* bare 4H-SiC(11-20), etch step PF3(g) → F (on 1 Si) + PF2 (on 1 C) (PF3 breaking its P-F bond), 1.07 nm² cell: HSE06-D3(BJ)//r²SCAN+rVV10 (remark: not checked against measurements) adsorption energy before reaction (negative if bound) -0.90 eV, reaction energy (from the separated reactants to the product) -2.67 eV
* fluorinated β-Ga<sub>2</sub>O<sub>3</sub>(010) with 11.6 F/nm², ligand transfer F* + B(CH3)3 → CH3* + BF(CH3)2, which hands CH3 to a top Ga atom (originally bonded to 3 F and 2 O), A = 1.37 nm² per surface cell: r²SCAN+rVV10 (remark: the surface is metastable, as it has a lower form) C-Ga distance at the transition state (a bond that the reaction forms) 2.06 Å, B-F distance at the transition state (a bond that the reaction forms) 1.59 Å, B-C distance at the transition state (a bond that the reaction breaks) 1.86 Å, F-Ga distance at the transition state (a bond that the reaction breaks, shorter of two) 1.86 Å, F-Ga distance at the transition state (a bond that the reaction breaks, longer of two) 2.55 Å, lower bound on the transition state's imaginary frequency 141 cm-1
* α-cristobalite SiO<sub>2</sub>(101) with 4.9 OCH<sub>3</sub> per nm², etch step (*O)3Si(OCH3) + HCl(g) → (*O)3SiCl + CH3OH(g) (HCl replacing OCH3), 1.63 nm² slab model: RPBE//r²SCAN+rVV10 (remark: r2SCAN+rVV10 missed its lab check on barriers) activation barrier (from the adsorbed state) 1.63 eV, transition-state energy (relative to the separated reactants) 1.70 eV, reverse barrier (from the adsorbed products) 1.39 eV, overall barrier (largest rise from any state to a later one, desorption included) 1.70 eV
* short-circuited capacitor of tetragonal P4mm PbTiO<sub>3</sub>(001) with O-terminated IrO<sub>2</sub>(110) electrodes, 11 cation planes thick, ending in PbO, rutile IrO2 strained to fit the film, single domain, planes counted from the interface that the polarization points away from: r²SCAN+rVV10 (remark: not checked against measurements; an electrode reconstructed; an interface reacted) mean cation Bader charge in cation plane 7 1.43 e, mean cation Bader charge in cation plane 8 2.28 e, mean cation Bader charge in cation plane 9 1.43 e, mean cation Bader charge in cation plane 10 2.28 e, mean cation Bader charge in cation plane 11 1.31 e
* ordered Hf<sub>0.5</sub>Zr<sub>0.5</sub>O<sub>2</sub> (space group Pc), complex formed by aluminum at the zirconium position and titanium at the hafnium position, polar orthorhombic phase, Hf and Zr in alternate (001) planes, charge -2, spin 1/2, about C1 symmetry, nucleus: Zr with 7 O at 2.05 to 2.23 Å, 3.4 Å from the atom with the most spin: HSE06 (remark: not checked against measurements) quadrupole coupling eQVzz/h of ⁹¹Zr -17.5 MHz, field-gradient asymmetry η 0.57
* ruthenium (space group P6<sub>3</sub>/mmc), Co_Ru at the (10-11) CTB: PBEsol on r²SCAN geometries (remark: not checked against measurements; this method finds another magnetic state) segregation energy (on the tighter site in the fault plane, negative if bound) -0.418 eV
* single-layer H-MoTe<sub>2</sub> atop a polar single layer of α-In<sub>2</sub>Se<sub>3</sub>-structured Ga<sub>2</sub>Te<sub>3</sub>, 2×2 on √3×√3 cells, rotated by 30°, the polar layer strained to fit, the polar layer's dipole towards H-MoTe2, which lies on its fourfold side: r²SCAN+rVV10 (remark: not checked against measurements) interlayer binding energy 14.70 meV/Å², interlayer spacing between the facing atomic planes 3.870 Å, electrostatic potential step (vacuum above minus below) 0.827 V, electron transfer from the polar layer to H-MoTe2 1.04 ×10¹² cm⁻²
* amorphous mixed oxide of indium, gallium and zinc in the atomic proportions 2:3:1, O atom (bonded to 2 Ga and 1 Zn; 2.74 Å from the defect) at an O vacancy holding one H (charge +1; as H on metal; the missing O was bonded to 2 Ga and 1 Zn; nearest metals Ga at 1.7 Å, Zn at 2.2 Å, Ga at 2.2 Å, Zn at 2.8 Å and Ga at 3.2 Å): LAK on r²SCAN geometries (remark: such values missed their lab check; a learned potential made the glass; includes a lasting rearrangement of the glass) quadrupole coupling C_Q of ¹⁷O 4.49 MHz
* the reactant complex of the gas-phase protolysis WO2Cl2 + CH3SH → WO2(CH3S)Cl + HCl, singlet: ωB97M-V//ωB97X-D3(BJ) (remark: not checked against measurements) enthalpy at 298 K relative to the separated reactants -41.4 kJ/mol
* an extra Sb atom in amorphous La2O3, Fermi level at mid-gap: PBEsol on r²SCAN geometries (remark: not checked against measurements; a learned potential made the glass; this method may prefer other sites) most stable charge state 3 e
* outward diffusion of P at the Rh(111) surface, 1.8 P atoms/nm², from its most stable site 2.15 to 4.3 Å deep to that on the surface: rev-vdW-DF2 + harmonic transition-state theory (remark: not checked against measurements; the saddle leads to a state with a displaced host atom) log10 of the rate constant in s⁻¹ (200 °C) 4.8, log10 of the rate constant in s⁻¹ (300 °C) 6.3, log10 of the rate constant in s⁻¹ (400 °C) 7.3
* amorphous TiO2, reaction Ti-O + H2S → Ti-SH + H-O of one molecule with one Ti-O bond, at one 1.88 Å bond picked for a low transition state, with the attacked Ti bonded to 6 O, and the leaving O to 3 Ti at angles of 94° and 131° to the bond: PBE0-D3(BJ) on r²SCAN+rVV10 geometries (remark: not checked against measurements; a learned potential made the glass; other bonds change too; the search is unsure in glasses with a metal; includes a lasting rearrangement of the glass) energy of the molecule beside the bond before it reacts (relative to the free gas and the empty glass) 0.09 eV